## orthorhombic Mg1 Pb2 S1 Se2 in Imm2, No. 44, (100) facet, 8.1 Å thick film
LDA results
E$_{vac}$ − E$_{VBM}$: 5.0 eV

## monoclinic Bi5 Sb1 Se2 Te7 in Cm, No. 8, 2D sheet, 2-layer
HISS results
remark: doubtful
E$_{vac}$ − E$_{VBM}$: 5.6 eV